c-Si, zinc-lithium pair (Zn_Si–Li_i), net spin 1 μB at charge 0 and 0 μB at charge -1 by DD-r2SCAN (remark: from an extrapolated curve; such values missed their lab check) => E(q = 0, R_eq of q = -1) − E(q = 0, R_eq of q = 0) 0.06 eV, Huang–Rhys factor S for relaxation in charge state 0 from the geometry of charge state -1 2.7